Calculated properties

crystal  symmetry  case  theory  result
MgO2Sn  Imma  (001) biaxial strain, ε = +2%  HSE06  computed lowest direct bandgap 2.705 eV
O8Si3Sn  P3  fixed GeSi3O8 cell  PBE  direction-averaged hole mass m_h (harmonic mean) 2.339 m₀